Calculated properties

formula	symmetry	system	functional	remark	defect formation enthalpy ΔH_f [eV]
As3GaIn5P3	Pm, No. 6	neutral vacancy on the indium sublattice (site 4 of 5), pure-element reservoirs, 24-atom supercell	r²SCAN+SOC	doubtful	4.3
LaO4Sc2	Fd-3m, No. 227	neutral oxygen self-interstitial, pure-element reservoirs, 56-atom supercell	DFT-PBEsol	doubtful: this method may have relaxed the cell to another structure than the given one	-5.3
AuLa2Rh2	P4/mbm, No. 127	neutral vacancy on the gold sublattice, pure-element reservoirs, 30-atom supercell	hybrid DFT (HSE06)	doubtful: it includes the strain energy of another functional's geometry	1.9
copper indium ditelluride (CuInTe2)	R3m, No. 160	neutral indium-on-copper antisite defect, pure-element reservoirs, 28-atom supercell	hybrid DFT (HSE06)	doubtful: it includes the strain energy of another functional's geometry	1.4
Au2Ta3	I4/mmm, No. 139	neutral vacancy on the gold sublattice, supercell of 25 atoms, under tantalum-rich conditions	hybrid DFT (HSE06)	doubtful: it includes the strain energy of another functional's geometry	1.5
Sn2ZnO3	Pmn21	neutral Zn vacancy, 24-atom cell, from the pure elements	DFT (r2SCAN)	doubtful: it includes the strain energy of another functional's geometry	2.5
B3Ir3Ni	R-3, No. 148	neutral vacancy on the nickel sublattice, pure-element reservoirs, 28-atom supercell	hybrid DFT (HSE06)	doubtful: it includes the strain energy of another functional's geometry	2.0
Mo2V3	R-3m, No. 166	neutral vanadium-on-molybdenum antisite defect, supercell of 35 atoms, under molybdenum-rich conditions	DFT (r2SCAN)	-	0.5
PdSrTe	P-6m2, No. 187	neutral palladium-on-tellurium antisite defect (site 1 of 2), pure-element reservoirs, 36-atom supercell	DFT-PBEsol	-	2.5
Ge2Rh4Zn	P4/mmm, No. 123	neutral vacancy on the rhodium sublattice, pure-element reservoirs, 28-atom supercell	hybrid DFT (HSE06)	doubtful: it includes the strain energy of another functional's geometry	1.8
BaCoO8S2	R-3, No. 148	neutral vacancy on the cobalt sublattice, pure-element reservoirs, 48-atom supercell	DFT (r2SCAN)	doubtful	4.7
NbRu6Ta2Ti3	P-3m1, No. 164	neutral tantalum-on-ruthenium antisite defect (next to 4 Ta and 4 Ti), pure-element reservoirs, 36-atom supercell	DFT (r2SCAN)	-	0.4
MoNbP3Ta	Amm2, No. 38	neutral tantalum-on-molybdenum antisite defect, pure-element reservoirs, 30-atom supercell	PET-OMat-S (machine-learned potential)	-	-0.5
Ag2Al2Zn3	C2/m, No. 12	neutral boron at an interstitial site, pure-element reservoirs, 28-atom supercell	r²SCAN+D4+SOC	doubtful: it includes the strain energy of another functional's geometry	1.5
Ga3PdSc4	Pmm2, No. 25	neutral vacancy on the scandium sublattice (next to 3 Ga and 4 Pd), pure-element reservoirs, 32-atom supercell	DFT (r2SCAN)	-	3.2
In5AlAs5Sb	P3m1	neutral As vacancy (site 1 of 5), 36-atom cell, from the pure elements	DFT-PBEsol	doubtful	2.1
AlBaF6Li	P312, No. 149	neutral vacancy on the fluorine sublattice, pure-element reservoirs, 27-atom supercell	DFT-PBEsol	-	6.6
MnZnZr2	P4/mmm, No. 123	neutral vacancy on the manganese sublattice, pure-element reservoirs, 32-atom supercell	SevenNet-0 (machine-learned potential)	-	1.0
NiO6Sr4	R-3c, No. 167	neutral vacancy on the strontium sublattice (6-fold site), pure-element reservoirs, 44-atom supercell	DFT-PBEsol	-	7.0
Nb10Sn7	P-31m, No. 162	neutral oxygen at an interstitial site, supercell of 34 atoms, under tin-rich conditions	SevenNet-0 (machine-learned potential)	-	-3.0
M-carbon (C)	C2/m, No. 12	neutral vacancy (site 4 of 4), pure-element reservoirs, 32-atom supercell	PBEsol+D3	doubtful: it includes the strain energy of another functional's geometry	6.8
Ca3Cu7Ga2	C2/m, No. 12	neutral vacancy on the copper sublattice (7-fold site), pure-element reservoirs, 36-atom supercell	MACE-MPA-0 (machine-learned potential)	-	0.7
Rb2Cd2SSe2	C2/m	neutral Cd vacancy, 28-atom cell, from the pure elements	DFT (r2SCAN)	-	3.5
MnSi2V5	P-4m2, No. 115	neutral vanadium-on-manganese antisite defect, pure-element reservoirs, 32-atom supercell	DFT-PBEsol	-	0.6
Ge4NiPt4Ru	Amm2, No. 38	neutral vacancy on the germanium sublattice (next to 2 Ni, 4 Pt and 2 Ru), pure-element reservoirs, 30-atom supercell	TM	doubtful: it includes the strain energy of another functional's geometry	2.7
GeKS4Y	P21, No. 4	neutral vacancy on the potassium sublattice, pure-element reservoirs, 28-atom supercell	optB88-vdW	doubtful: it includes the strain energy of another functional's geometry	4.2
GaMnRuTa	F-43m, No. 216	neutral vacancy on the manganese sublattice, pure-element reservoirs, 32-atom supercell	DFT (r2SCAN)	doubtful	-0.1
Al2CuHf2Ni3	P3m1, No. 156	neutral vacancy on the aluminum sublattice (next to 6 Ni), pure-element reservoirs, 32-atom supercell	DFT (LDA)	doubtful: it includes the strain energy of another functional's geometry	3.6
Ge2LaNiRu	I-4m2, No. 119	neutral nickel-on-ruthenium antisite defect, pure-element reservoirs, 25-atom supercell	PET-OMat-S (machine-learned potential)	-	-0.1
YScPt4Al2	P-6m2	neutral Pt vacancy (next to 3 Al, 4 Pt, 3 Sc and 1 Y), 32-atom cell, from the pure elements	r²SCAN+SOC	doubtful: it includes the strain energy of another functional's geometry	2.4
Ba8La	I4/mmm	neutral Ba vacancy (next to 11 Ba and 1 La), 27-atom cell, La-rich	DFT-PBEsol	-	1.3
Ge8Mo2RuTa	Pm, No. 6	neutral boron at an interstitial site, pure-element reservoirs, 24-atom supercell	PET-MAD-S 1.6 (machine-learned potential)	-	2.0